Computed values

r2SCAN-L run on BaMgAg2Te2F2 [P4mm] finished: ΔH_f = -1.7 eV/atom
DFT-PBEsol run on ordered Hg0.5Cd0.5Se0.75Te0.25 [Pm] finished: ΔH_f = -0.3 eV/atom
DFT-r2SCAN run on ordered CuIn0.5Al0.5SSe [P1] finished: ΔH_f = -0.7 eV/atom
PET-OMAD-S (machine-learned potential) run on ordered CdGe0.5Si0.5AsP [C2] finished: ΔH_f = -0.1 eV/atom